{"compound": "bodieite (Bi2(SO4)(TeO3)2)", "system": "nitrogen replacing oxygen, site 8f at 0.2 0.39 0.01", "method": "r2SCAN with HSE06 band edges", "remark": "further charges may be stable", "ZPL (e⁻ capture at q = +3) [eV]": 3.14, "Franck-Condon shift d_FC for capture of an electron by a center of charge +3 [eV]": 1.44, "mean phonon energy ħω for electron capture at q = +3 [meV]": 85, "classical electron capture barrier for charge state +3 [eV]": 0.50, "emission peak energy for radiative electron capture in charge state +3 [eV]": 1.70, "full width at half maximum of the emission band at room temperature for electron capture at charge +3 [eV]": 0.85}